First-principles data

Calculations on Sr2CaUO6 (P21/c) with TASK yield a theoretical excess of the least direct gap over the band gap in TASK of 0.02 eV.